Simulation summary

Formula  Symmetry  Case  observed  Functional  Result
In4AlP3Bi2  No. 119  -  -  vdW-DF2  shear modulus (VRH average) 17.25 GPa; E_Hill 44.66 GPa; elastic constant C11 59.25 GPa; elastic constant C12 23.81 GPa; elastic constant C13 27.22 GPa; elastic constant C33 50.85 GPa
Zr3In2S6  C2/m  -  -  PET-OMAD-S (machine-learned potential)  shear modulus (VRH average) 23.81 GPa; E_Hill 60.37 GPa; Poisson's ratio (Voigt–Reuss–Hill average) 0.268; longitudinal sound speed in the polycrystalline material 4.021 km s⁻¹; speed of sound (shear waves, polycrystal) 2.264 km s⁻¹; Debye temperature derived from elastic moduli 265.2 K
cesium silver carbide (CsAgC2)  No. 131  -  -  PET-OMAD-S (machine-learned potential)  shear modulus (VRH average) 10.03 GPa; E_Hill 26.64 GPa; elastic constant C11 140.2 GPa; elastic constant C12 5.74 GPa; elastic constant C13 8.33 GPa; elastic constant C33 14.52 GPa
chromium platinum arsenide (CrPt5As)  No. 123  -  -  PET-OMat-S (machine-learned potential)  shear modulus (VRH average) 61.85 GPa; E_Hill 166.3 GPa; elastic constant C11 244.6 GPa; elastic constant C12 155.1 GPa; elastic constant C13 142.1 GPa; elastic constant C33 238.1 GPa
Ti5Ge3O  No. 193  -  -  MACE-MPA-0 (machine-learned potential)  shear modulus (VRH average) 82.07 GPa; E_Hill 211.6 GPa; elastic constant C11 291.8 GPa; elastic constant C12 133.1 GPa; elastic constant C13 102.5 GPa; elastic constant C33 252.8 GPa
lanthanum palladium germanide (La3Pd2Ge2)  No. 71  -  -  PET-OMat-S (machine-learned potential)  shear modulus (VRH average) 15.47 GPa; E_Hill 42.87 GPa; Poisson's ratio (Voigt–Reuss–Hill average) 0.386; longitudinal sound speed in the polycrystalline material 3.410 km s⁻¹; speed of sound (shear waves, polycrystal) 1.469 km s⁻¹; Debye temperature derived from elastic moduli 167.6 K
intermetallic Ir2Co2RhAl5  No. 12  -  -  PET-OMat-S (machine-learned potential)  shear modulus (VRH average) 89.07 GPa; E_Hill 231.9 GPa; Poisson's ratio (Voigt–Reuss–Hill average) 0.302; longitudinal sound speed in the polycrystalline material 5.747 km s⁻¹; speed of sound (shear waves, polycrystal) 3.061 km s⁻¹; Debye temperature derived from elastic moduli 433.8 K
In4Te2SeS  R3m  -  -  PET-OMat-S+D3(BJ) (machine-learned potential)  shear modulus (VRH average) 14.44 GPa; E_Hill 36.80 GPa; elastic constant C11 57.95 GPa; elastic constant C12 21.13 GPa; elastic constant C13 15.06 GPa; elastic constant C33 35.56 GPa
ordered GaP0.25As0.25Sb0.5  No. 121  -  -  PET-OMat-S (machine-learned potential)  shear modulus (VRH average) 33.59 GPa; E_Hill 83.31 GPa; elastic constant C11 85.88 GPa; elastic constant C12 37.82 GPa; elastic constant C13 37.70 GPa; elastic constant C33 82.59 GPa
ordered Zn0.6Hg0.4Se  No. 160  -  -  Stillinger-Weber (force field)  shear modulus (VRH average) 24.03 GPa; E_Hill 63.67 GPa; elastic constant C11 103.6 GPa; elastic constant C12 47.37 GPa; elastic constant C13 39.27 GPa; elastic constant C33 89.29 GPa
intermetallic VCd3  No. 221  -  -  MACE-MPA-0 (machine-learned potential)  shear modulus (VRH average) 24.15 GPa; E_Hill 64.11 GPa; elastic constant C11 80.89 GPa; elastic constant C12 52.50 GPa; elastic constant C44 34.46 GPa; Poisson's ratio (Voigt–Reuss–Hill average) 0.328
CaNi2AlGa  I-4m2  -  -  MACE-MPA-0 (machine-learned potential)  shear modulus (VRH average) 33.10 GPa; E_Hill 86.69 GPa; elastic constant C11 108.5 GPa; elastic constant C12 45.59 GPa; elastic constant C13 65.88 GPa; elastic constant C33 119.4 GPa
intermetallic ScPt2Ga7  No. 139  -  -  SevenNet-0 (machine-learned potential)  shear modulus (VRH average) 14.09 GPa; E_Hill 40.12 GPa; elastic constant C11 122.3 GPa; elastic constant C12 55.89 GPa; elastic constant C13 82.00 GPa; elastic constant C33 106.1 GPa
intermetallic V4Pt5Pd  No. 123  -  -  PET-MAD-S 1.6 (machine-learned potential)  shear modulus (VRH average) 105.7 GPa; E_Hill 274.1 GPa; elastic constant C11 410.9 GPa; elastic constant C12 89.43 GPa; elastic constant C13 169.4 GPa; elastic constant C33 338.4 GPa
intermetallic Ti3Co13  No. 187  -  -  MACE-MPA-0 (machine-learned potential)  shear modulus (VRH average) 73.57 GPa; E_Hill 193.4 GPa; elastic constant C11 289.2 GPa; elastic constant C12 146.9 GPa; elastic constant C13 98.11 GPa; elastic constant C33 303.5 GPa
intermetallic Zr2CoAu3  No. 99  -  -  MACE-MPA-0 (machine-learned potential)  shear modulus (VRH average) 43.12 GPa; E_Hill 118.6 GPa; elastic constant C11 173.8 GPa; elastic constant C12 150.5 GPa; elastic constant C13 132.7 GPa; elastic constant C33 265.5 GPa
S  No. 221  at 1.5 gigapascals  S (Fddd) at ambient pressure: Young's modulus 19.4 GPa; S (amorphous, glassy) at ambient pressure: Poisson's ratio 0.379 (273 K); S (orthorhombic, Fddd) at ambient pressure: shear modulus 5.3 GPa (single crystal, 298 K, isotropic average)  PET-OMat-S (machine-learned potential)  shear modulus (VRH average) 21.51 GPa; E_Hill 59.84 GPa; elastic constant C11 141.4 GPa; elastic constant C12 66.25 GPa; elastic constant C44 14.54 GPa; Poisson's ratio (Voigt–Reuss–Hill average) 0.391
ZrFe6P4  P-6m2  -  -  SevenNet-0 (machine-learned potential)  shear modulus (VRH average) 42.66 GPa; E_Hill 118.0 GPa; elastic constant C11 211.1 GPa; elastic constant C12 140.5 GPa; elastic constant C13 144.2 GPa; elastic constant C33 243.1 GPa
intermetallic Co2Ru2NiAg  No. 38  -  -  SevenNet-0 (machine-learned potential)  shear modulus (VRH average) 38.66 GPa; E_Hill 108.6 GPa; Poisson's ratio (Voigt–Reuss–Hill average) 0.405; longitudinal sound speed in the polycrystalline material 4.913 km s⁻¹; speed of sound (shear waves, polycrystal) 1.965 km s⁻¹; Debye temperature derived from elastic moduli 278.7 K
Sb4Te3  R-3m  -  -  r2SCAN meta-GGA  shear modulus (VRH average) 16.91 GPa; E_Hill 41.87 GPa; elastic constant C11 74.48 GPa; elastic constant C12 23.18 GPa; elastic constant C13 19.18 GPa; elastic constant C33 20.82 GPa
Al4BN4As  No. 160  -  -  MACE-MPA-0 (machine-learned potential)  shear modulus (VRH average) 29.93 GPa; E_Hill 83.50 GPa; elastic constant C11 263.7 GPa; elastic constant C12 141.0 GPa; elastic constant C13 32.15 GPa; elastic constant C33 268.8 GPa
intermetallic NpPt2  No. 227  -  -  PET-OMat-S (machine-learned potential)  shear modulus (VRH average) 56.63 GPa; E_Hill 151.2 GPa; elastic constant C11 215.4 GPa; elastic constant C12 121.3 GPa; elastic constant C44 64.09 GPa; Poisson's ratio (Voigt–Reuss–Hill average) 0.335
sodium lithium silver iodide (NaLi2AgI4)  No. 39  -  -  PET-MAD-S 1.6+D3(BJ) (machine-learned potential)  shear modulus (VRH average) 2.78 GPa; E_Hill 7.92 GPa; max. Γ phonon freq. (computed cell) 315.3 cm-1; configurational energy (I-42m ordering taken as zero) -0.015 meV atom⁻¹; Poisson's ratio (Voigt–Reuss–Hill average) 0.424; longitudinal sound speed in the polycrystalline material 2.327 km s⁻¹
P2Se3  P-3m1  on the lattice of As2Se3  -  r2SCAN+D3(BJ)  shear modulus (VRH average) 16.52 GPa; E_Hill 38.40 GPa; elastic constant C11 97.35 GPa; elastic constant C12 16.02 GPa; elastic constant C13 1.62 GPa